We ran DD-PBE0 on HSE06 geometries on the point defect Ru_Sn in rutile O2Sn (P42/mnm) (charge 0, spin 1, about D2h symmetry, nucleus: Sn with 6 O at 2.05 to 2.10 Å, 3.7 Å from the atom with the most spin, mean of 4 alike) (remark: the isotropic part lacks core polarization) and found that its isotropic ¹¹⁹Sn hyperfine coupling a is -22.0 MHz and its axial ¹¹⁹Sn hyperfine coupling b (A∥ = a + 2b) is -2.17 MHz.